Computed values

| Compound | Case | Method | Remark | Computed electronic band gap of the thin slab model at the end of the step, including surface states, with any evolved gas removed [eV] | Slab HOMO energy vs. vacuum after reaction, with any gas-phase product removed [eV] | Lowest unoccupied energy level of the slab relative to vacuum after the reaction step and removal of any gaseous product [eV] |
|---|---|---|---|---|---|---|
| amorphous SiO2 with a surface Si-CH3 density of 4.1 nm⁻² | etch step (*O)3Si(CH3) + H2O(g) → (*O)3Si(OH) + CH4(g) (H2O replacing CH3), Si site, reactant r(Si-O) = 1.62, 1.64, 1.67 Å and r(Si-C) = 1.85 Å, rupture of the 1.85 Å bond, A_cell = 1.45 nm² | HSE06-D3(BJ)//r2SCAN+rVV10 | may include the release of crowding strain; one patch of a glass that a learned potential made; one site of one small amorphous model | 6.92 | -7.92 | -1.00 |